Within hybrid DFT (HSE06), Na5LiBi2 in R-3m is found to have a calculated energy gap of 0.3 eV.